Computed values

We ran r²SCAN on Ba2PtGe (Amm2) and found that its Bader partial charge averaged over Ba sites is 1.17 e, its Bader partial charge averaged over Pt sites is -1.48 e and its Bader partial charge averaged over Ge sites is -0.87 e. When Sr4BiO6 (R-3c) is calculated with r²SCAN, the Bader partial charge averaged over Sr sites is 1.58 e, the Bader partial charge averaged over Bi sites is 1.99 e and the Bader partial charge averaged over O sites is -1.38 e. We ran r²SCAN+rVV10 on Rb3AcBr6 (P2_1/c) and found that its Bader partial charge averaged over Rb sites is 0.85 e, its Bader partial charge averaged over Ac sites is 2.17 e and its Bader partial charge averaged over Br sites is -0.79 e. We ran r²SCAN on MgAgAu2Zn2 (P-3m1) and found that its Bader partial charge averaged over Mg sites is 1.63 e, its Bader partial charge averaged over Ag sites is -0.20 e, its Bader partial charge averaged over Au sites is -1.10 e and its Bader partial charge averaged over Zn sites is 0.39 e. We ran r²SCAN+U on Pb2VO(PO4)2 (P2_1/c) and found that its Bader partial charge averaged over Pb sites is 1.53 e, its Bader partial charge averaged over V sites is 2.19 e, its Bader partial charge averaged over P sites is 3.87 e and its Bader partial charge averaged over O sites is -1.44 e. We ran r²SCAN on NiZn8 (I4/mmm) and found that its Bader partial charge averaged over Ni sites is -0.28 e and its Bader partial charge averaged over Zn sites is 0.04 e. We ran r²SCAN on Zr3Pd4Zn4 (Immm) and found that its Bader partial charge averaged over Zr sites is 1.39 e, its Bader partial charge averaged over Pd sites is -1.01 e and its Bader partial charge averaged over Zn sites is -0.04 e. When TiNbMn2 (Fm-3m) is calculated with r²SCAN, the Bader partial charge averaged over Ti sites is 1.23 e, the Bader partial charge averaged over Nb sites is 0.55 e and the Bader partial charge averaged over Mn sites is -0.89 e.